According to DFT-r2SCAN, LiBiO<sub>3</sub> (lithium bismuthate) (space group R-3c) (external pressure of 7.5 GPa) (remark: doubtful) has a directional harmonic mean hole mass ⟨1/m<sub>h</sub>*⟩⁻¹ of 2.254 m0.

At the DFT-PBEsol level, Lu2 Nb1 O8 Ta1 (space group Immm) shows a directional harmonic mean hole mass ⟨1/m<sub>h</sub>*⟩⁻¹ of 2.334 m0.

According to DFT (LDA), a sheet of Ga1 In1 Se2 (remark: doubtful) has a directional harmonic mean hole mass ⟨1/m<sub>h</sub>*⟩⁻¹ of 0.316 m0.

According to DFT-PBEsol, O6 Pb1 Y2 Zr1 (space group R32) has a directional harmonic mean hole mass ⟨1/m<sub>h</sub>*⟩⁻¹ of 2.888 m0.

At the DFT-PBE level, wurtzite carborundum shows a directional harmonic mean hole mass ⟨1/m<sub>h</sub>*⟩⁻¹ of 0.713 m0. In the lab, SiC (6H, P63mc) shows a hole mass of 1 m_e (single overall value).

At the DFT-PBE level, Al1 N2 Y1 (space group P4/mmm) shows a directional harmonic mean hole mass ⟨1/m<sub>h</sub>*⟩⁻¹ of 0.176 m0, a Hill shear modulus of 130.7 GPa, a VRH Young's modulus of 313.1 GPa, a C11 of 353.7 GPa and a C12 of 60.72 GPa.

According to DFT (LDA), tetragonal zirconium(IV) oxide (remark: doubtful) has a directional harmonic mean hole mass ⟨1/m<sub>h</sub>*⟩⁻¹ of 1.589 m0.

According to DFT-r2SCAN, Ca1 O6 Sn1 Sr1 Ti1 (space group Pmmm) has a directional harmonic mean hole mass ⟨1/m<sub>h</sub>*⟩⁻¹ of 1.129 m0.